DFT results

mercury tin selenide HgSnSe3 in P3m1, #156, freestanding sheet, 1 ML by PBE+D3(BJ) → ⟨dNN⟩ 2.720 Å, out-of-plane distance between the outermost atoms 6.586 Å, cell parameter a 3.964 Å
Ga2Te2ClI in P2/m, #10, freestanding sheet, 2 monolayers by PBE+D3(BJ) → ⟨dNN⟩ 2.483 Å, out-of-plane distance between the outermost atoms 13.21 Å, mean interlayer spacing ⟨d⟩ 7.295 Å
InGaNAs in P3m1, #156, (11-20) surface plane, t_film = 7.5 Å by r2SCAN meta-GGA → ⟨dNN⟩ 2.073 Å, film thickness t from the outermost nuclear positions 6.757 Å, shortest nearest-neighbor distance 1.839 Å
chalcopyrite CuGaSe2 in I-42d, (110) surface, 10.1 Å film by GGA-PBE → ⟨dNN⟩ 2.405 Å, film thickness t from the outermost nuclear positions 8.794 Å, shortest nearest-neighbor distance 2.343 Å
Ti2InN3 in P-3m1, (10-10) surface, 10.6 Å film by GGA-PBEsol → ⟨dNN⟩ 1.984 Å, film thickness t from the outermost nuclear positions 10.16 Å, shortest nearest-neighbor distance 1.791 Å
B19 TiAu in Pmma, #51, (110) surface plane, t_film = 7.3 Å by GGA-PBEsol → ⟨dNN⟩ 2.680 Å, film thickness t from the outermost nuclear positions 5.872 Å, shortest nearest-neighbor distance 2.643 Å
platinum nickel silicide PtNiSi2 in Pmn21, #31, (100) surface plane, t_film = 3.5 Å by GGA-PBEsol → ⟨dNN⟩ 2.358 Å, film thickness t from the outermost nuclear positions 2.616 Å, shortest nearest-neighbor distance 2.358 Å
intermetallic PtNi3 in C2/m, #12, (110) surface plane, t_film = 8.8 Å by GGA-PBE → ⟨dNN⟩ 2.467 Å, film thickness t from the outermost nuclear positions 7.492 Å, shortest nearest-neighbor distance 2.417 Å
gupeiite (Fe3Si), (110) surface plane, t_film = 7.9 Å by GGA-PBE → ⟨dNN⟩ 2.422 Å, film thickness t from the outermost nuclear positions 6.073 Å, shortest nearest-neighbor distance 2.411 Å
halite (NaCl), (110) surface plane, t_film = 4.0 Å by GGA-PBE → ⟨dNN⟩ 2.653 Å, film thickness t from the outermost nuclear positions 2.086 Å, shortest nearest-neighbor distance 2.653 Å
BaCdSbF in P4/nmm, #129, (100) surface plane, t_film = 7.0 Å by GGA-PBE → ⟨dNN⟩ 2.715 Å, film thickness t from the outermost nuclear positions 5.225 Å, shortest nearest-neighbor distance 2.544 Å
Sb2Se2Te in R3m, #160, freestanding sheet, 2 monolayers by PBE+D3(BJ) → ⟨dNN⟩ 2.903 Å, out-of-plane distance between the outermost atoms 16.58 Å, mean interlayer spacing ⟨d⟩ 9.622 Å
intermetallic CaMg2, slab cut parallel to the (10-10) plane, roughly 11 Å in thickness, outermost Ca sites occupied by Y by GGA-PBEsol → ⟨dNN⟩ 3.168 Å, out-of-plane distance between the outermost atoms 9.111 Å, substituent–host nearest-neighbor distance in the film 3.304 Å
gallium sulfide GaS in R3m, #160, freestanding sheet, 4 monolayers by PBE+D3(BJ) → ⟨dNN⟩ 2.355 Å, out-of-plane distance between the outermost atoms 27.69 Å, mean interlayer spacing ⟨d⟩ 7.677 Å
zinc tin oxide ZnSn2O5 in Cmcm, #63, (001) surface plane, t_film = 5.2 Å by GGA-PBE → ⟨dNN⟩ 1.983 Å, film thickness t from the outermost nuclear positions 3.898 Å, shortest nearest-neighbor distance 1.917 Å
Ge4S2SeTe in Pm, #6, freestanding sheet, 2 monolayers by rev-vdW-DF2 → ⟨dNN⟩ 2.503 Å, out-of-plane distance between the outermost atoms 8.229 Å, mean interlayer spacing ⟨d⟩ 5.340 Å